Computed values

We ran HSE (33% exact exchange) defect energies in mass action on Zn-doped GaSb (10^20.18 cm⁻³) grown at 700 °C with an anion share of 0.6 (remark: in holes, at the solubility limit) and found that its log10 of the doping limit per cm³ is 20.54. When rhombohedral Mg2SCl2 (No. 166) is calculated with HSE06, the computed band gap is 5.17 eV. We ran r2SCAN on U2RhC2 (I4/mmm) and found that its elongation of the equilibrium shape is 1.19, its flatness of the equilibrium shape is 1, its share of the equilibrium shape on its main form of face is 27 %, its mean surface energy of the equilibrium shape is 1.76 J/m², its formation energy of a 5 nm particle is -0.215 eV per atom and its sphericity of the equilibrium shape is 0.94. When tetragonal IrTlGe (No. 129) is calculated with r²SCAN+rVV10, the density is 11.32 g/cm³, the energy above competing phases is 158 meV/atom, the cohesive energy is 4.73 eV/atom and the states at Fermi level is 0.31 per eV per atom.